Calculated properties

- iron-doped HfO₂ in the polar Pca2_1 phase, Fe on 6.25% of cation sites with compensating V_O on 1.56% of O sites, stress-free, one quasi-random Hf30Fe2O63 cell, single domain, axis 1 the long one and 3 along the polarization as counted from fluorite: DFT-LDA (remark: not checked against measurements) piezoelectric modulus e33 -1.69 C m⁻², piezoelectric modulus e31 -1.83 C m⁻², piezoelectric modulus e32 -1.63 C m⁻², piezoelectric modulus e15 -0.27 C m⁻², piezoelectric modulus e24 0.65 C m⁻²
- wurtzite ZnS with Mg on 8.33% of the cation sites, stress-free, one quasi-random Zn44Mg4S48 cell, single domain: DFT-LDA (remark: not checked against measurements) piezoelectric modulus e33 0.24 C m⁻², piezoelectric modulus e31 -0.18 C m⁻², piezoelectric modulus e15 -0.12 C m⁻², e31,f -0.26 C m⁻²
- wurtzite AlN with Sc on 41.7% of the cation sites, (0001) film at 0% biaxial strain, one quasi-random Al28Sc20N48 cell, single domain: GGA-PBEsol (remark: not checked against measurements; functionals disagree widely) piezoelectric modulus e33 3.17 C m⁻²
- wurtzite-type GaN with boron substituted on 4.17% of the cation sites, (0001) film at -1% biaxial strain, one quasi-random Ga46B2N48 cell, single domain: r2SCAN+rVV10 (remark: not checked against measurements) piezoelectric modulus e33 0.62 C m⁻², piezoelectric modulus e31 -0.52 C m⁻², piezoelectric modulus e15 -0.34 C m⁻², e31,f -0.67 C m⁻²
- Sc,V-codoped polar orthorhombic ZrO₂ (Pca2₁) with 9.38% Sc and 9.38% V on the cation sites, stress-free, one quasi-random Zr26Sc3V3O64 cell, single domain, axis 1 the long one and 3 along the polarization as counted from fluorite: r2SCAN meta-GGA (remark: not checked against measurements; functionals disagree widely) piezoelectric modulus e33 -0.63 C m⁻²
- wurtzite AlN with 8.33% Zn and 8.33% Si on the cation sublattice, (0001) film at -1% biaxial strain, one quasi-random Al40Zn4Si4N48 cell, single domain: r2SCAN meta-GGA (remark: not checked against measurements) piezoelectric modulus e33 1.17 C m⁻², piezoelectric modulus e31 -0.62 C m⁻², piezoelectric modulus e15 -0.37 C m⁻², e31,f -0.93 C m⁻²
- strontium-doped ZrO₂ in the polar Pca2_1 phase, Sr on 3.12% of cation sites with compensating V_O on 1.56% of O sites, (111) film at +1% biaxial strain, one quasi-random Zr31SrO63 cell, single domain, axis 1 the long one and 3 along the polarization as counted from fluorite: r2SCAN meta-GGA (remark: not checked against measurements) piezoelectric modulus e33 -1.31 C m⁻², piezoelectric modulus e31 -2.09 C m⁻², piezoelectric modulus e32 -1.98 C m⁻², piezoelectric modulus e15 -0.39 C m⁻², piezoelectric modulus e24 0.64 C m⁻²
- Al,Ta-codoped polar orthorhombic HfO₂ (Pca2₁) with 3.12% Al and 3.12% Ta on the cation sites, stress-free, one quasi-random Hf30AlTaO64 cell, single domain, axis 1 the long one and 3 along the polarization as counted from fluorite: r2SCAN+rVV10 (remark: not checked against measurements) piezoelectric modulus e33 -1.48 C m⁻², piezoelectric modulus e31 -1.97 C m⁻², piezoelectric modulus e32 -1.58 C m⁻², piezoelectric modulus e15 -0.32 C m⁻², piezoelectric modulus e24 0.63 C m⁻²
- polar orthorhombic (Pca21) ZrO₂ with Ti on 6.25% of the cation sites, (111) film at -1% biaxial strain, one quasi-random Zr30Ti2O64 cell, single domain, axis 1 the long one and 3 along the polarization as counted from fluorite: GGA-PBEsol (remark: not checked against measurements) piezoelectric modulus e33 -1.90 C m⁻², piezoelectric modulus e31 -1.81 C m⁻², piezoelectric modulus e32 -2.11 C m⁻², piezoelectric modulus e15 -0.34 C m⁻², piezoelectric modulus e24 0.82 C m⁻²
- wurtzite AlN alloyed with In at 16.7% of cation sites, where In-containing and In-free basal cation planes alternate, stress-free, Al40In8N48 cell, single domain: r2SCAN+rVV10 (remark: not checked against measurements) piezoelectric modulus e33 1.32 C m⁻², piezoelectric modulus e31 -0.58 C m⁻², piezoelectric modulus e15 -0.37 C m⁻², e31,f -0.96 C m⁻²
- wurtzite-type Al₀.₇₅Sc₀.₂₅N with yttrium substituted on 8.33% of the cation sites, (0001) film at +1% biaxial strain, one quasi-random Al32Sc12Y4N48 cell, single domain: r2SCAN meta-GGA (remark: not checked against measurements) piezoelectric modulus e33 2.57 C m⁻², piezoelectric modulus e31 -0.68 C m⁻², piezoelectric modulus e15 -0.22 C m⁻², e31,f -2.22 C m⁻²
- wurtzite Al0.75Sc0.25N with Ga on 25% of the cation sites, stress-free, one quasi-random Al24Sc12Ga12N48 cell, single domain: r2SCAN+rVV10 (remark: not checked against measurements) piezoelectric modulus e33 1.92 C m⁻², piezoelectric modulus e31 -0.65 C m⁻², piezoelectric modulus e15 -0.29 C m⁻², e31,f -1.57 C m⁻²
- wurtzite-type AlN with lanthanum substituted on 33.3% of the cation sites, (0001) film at 0% biaxial strain, one quasi-random Al32La16N48 cell, single domain: GGA-PBEsol (remark: not checked against measurements) piezoelectric modulus e33 1.30 C m⁻², piezoelectric modulus e31 -0.87 C m⁻², piezoelectric modulus e15 -0.85 C m⁻², e31,f -1.45 C m⁻²
- wurtzite AlN, (0001) film at +1% biaxial strain, single domain: r2SCAN meta-GGA (remark: not checked against measurements) piezoelectric modulus e33 1.65 C m⁻², piezoelectric modulus e31 -0.52 C m⁻², piezoelectric modulus e15 -0.23 C m⁻², e31,f -1.00 C m⁻²
- magnesium-doped Hf₀.₅Zr₀.₅O₂ in the polar Pca2_1 phase, Mg on 3.12% of cation sites with compensating V_O on 1.56% of O sites, (111) film at -3% biaxial strain, one quasi-random Zr16Hf15MgO63 cell, single domain, axis 1 the long one and 3 along the polarization as counted from fluorite: GGA-PBEsol (remark: not checked against measurements) piezoelectric modulus e33 -2.13 C m⁻², piezoelectric modulus e31 -0.87 C m⁻², piezoelectric modulus e32 -1.79 C m⁻², piezoelectric modulus e15 -0.13 C m⁻², piezoelectric modulus e24 0.81 C m⁻²
- wurtzite AlN with Ca on 4.17% of the cation sites and Sn on 4.17% of the cation sites, stress-free, one quasi-random Al44Ca2Sn2N48 cell, single domain: DFT-LDA (remark: not checked against measurements) piezoelectric modulus e33 1.68 C m⁻², piezoelectric modulus e31 -0.67 C m⁻², piezoelectric modulus e15 -0.39 C m⁻², e31,f -1.24 C m⁻²